r2SCAN gives LiEuLuS3 (space group C2/m, no. 12) an unsigned quadrupole coupling constant (QCC) of Eu of 132 MHz, a max. NQR freq. (Eu) of 39.6 MHz, a lutetium electric field gradient (V_zz) of -1.47 ×10²¹ V/m², an EFG asymmetry parameter η at the Lu site of 0.24, an unsigned quadrupole coupling constant (QCC) of Lu of 124 MHz and a max. NQR freq. (Lu) of 26.4 MHz.